DFT results

formula; symmetry; theory; result
AgPtSrGe2; #119; DFT-PBEsol; volume 20.1 Å³ per atom
CuPt-ordered AlGaAs2; #160; DFT-HSE06; calculated smallest direct gap 1.764 eV